| crystal | symmetry | case | method | remark | surface energy γ [J/m2] | experiment |
|---|---|---|---|---|---|---|
| ScAlN2 | R3m | (11-20) surface, 6.6 Å film | BLYP | doubtful: it includes the strain energy of another functional's geometry | 1.24 | - |
| ZrSiO4(110) surface | I4_1/amd | t_film = 9.3 Å | DFT (LDA) | - | 1.53 | - |
| Ca4P2O(100) surface | I4/mmm | t_film = 6.7 Å | DFT-PBEsol | - | 1.05 | - |
| B2 RhAl(110) surface | Pm-3m | t_film = 6.4 Å | MACE-MPA-0 (machine-learned potential) | - | 1.87 | - |
| α-quartz BeF2(0001) surface | P3_121 | t_film = 10.6 Å | DFT-r2SCAN | - | 0.95 | - |
| Li(110) surface | Im-3m | t_film = 9.7 Å | PBE+D3(BJ) | - | 0.69 | - |
| Zr3CN2(10-10) surface | P-3m1 | t_film = 8.5 Å | PET-OMAD-S (machine-learned potential) | - | 3.03 | - |
| SiO2(110) surface | I-4 | t_film = 12.5 Å | DFT (LDA) | doubtful: it includes the strain energy of another functional's geometry | 1.80 | SiO2 (amorphous): mean surface energy 0.259 J/m² (296 K, surface enthalpy, dried precipitated silica gel, heat of solution calorimetry) |
| Ga5Sb4Bi(11-20) surface | R3m | t_film = 8.9 Å | DFT-PBE | - | 0.39 | - |
| CoCuGaAs | Pmn21 | (010) surface, 5.8 Å film | RPBE | doubtful: it includes the strain energy of another functional's geometry | 1.46 | - |
| rutile VO2 | P42/mnm | (001) surface, 7.0 Å film | DFT (LDA) | doubtful: it includes the strain energy of another functional's geometry | 1.79 | - |
| B1 ZrN(001) surface | - | t_film = 6.8 Å | DFT-PBEsol | - | 1.60 | - |
| W3Re(010) surface | Immm | t_film = 4.4 Å | DFT-r2SCAN | - | 3.10 | - |
| Ta3CN2(010) surface | Amm2 | t_film = 4.6 Å | DFT-PBE | doubtful: it includes the strain energy of another functional's geometry | 3.38 | - |
| TiRuO4(010) surface | Cmmm | t_film = 6.6 Å | DFT-PBEsol | - | 0.66 | - |
| Si2CGe | Pmn21 | (100) surface, 10.1 Å film | DFT-PBE | doubtful: it includes the strain energy of another functional's geometry | 0.84 | - |
| W(111) surface | - | t_film = 5.5 Å | DFT-PBE | - | 3.55 | W (bcc, Im-3m): mean surface energy 2.8 J/m² |
| orthorhombic NiGe(010) surface | Pnma | t_film = 3.5 Å | DFT-PBEsol | doubtful: it includes the strain energy of another functional's geometry | 1.50 | - |
| In2GaSb3 | P3m1 | (11-20) surface, 9.0 Å film | DFT-r2SCAN | doubtful: it includes the strain energy of another functional's geometry | 0.44 | - |
| MgO(110) surface | - | t_film = 10.4 Å | r²SCAN+D4 | doubtful: it includes the strain energy of another functional's geometry | 2.64 | MgO (Fm-3m): mean surface energy 1 J/m² (298 K) |
| α-LiAlO2(11-20) surface | - | t_film = 5.7 Å | DFT-PBEsol | doubtful: it includes the strain energy of another functional's geometry | 2.07 | - |
| CuGaSTe(11-20) surface | R3m | t_film = 6.0 Å | PET-OMAD-S+D3(BJ) (machine-learned potential) | - | 0.62 | - |
| WTiO4(100) surface | I-4m2 | t_film = 7.9 Å | DFT-PBEsol | doubtful: it includes the strain energy of another functional's geometry | 1.05 | - |
| HfTa2Si6(001) surface | C222 | t_film = 19.9 Å | DFT-PBEsol | - | 2.63 | - |